Simulation summary

With GGA-PBEsol, we obtain for tetragonal Hf3Zr2CN4 (I4mm) a volume of 11.7 Å³/atom.

With PET-OMat-S (machine-learned potential), we obtain for monoclinic AgRh3Ni4Pt (Cm) a volume of 13.3 Å³/atom.

With SevenNet-0 (machine-learned potential), we obtain for tetragonal TiCo2P2 (I4/mmm) a volume of 12.2 Å³/atom.

Calculations on tetragonal Cu2MoSe4 (P-42m) with LDA yield a volume of 22.2 Å³/atom.

Calculations on Y2IrSi2 (P4/mbm) with SevenNet-0 (machine-learned potential) yield a volume of 19.3 Å³/atom.

With rSCAN, we obtain for Al4AsP3 (Pm-3m) a volume of 16.5 Å³/atom.

Calculations on triclinic Cd4At7Cl (P1) with r²SCAN yield a volume of 45.3 Å³/atom.

With GGA-PBEsol, we obtain for Cu2InSeS2 (Cc) a volume of 20.3 Å³/atom.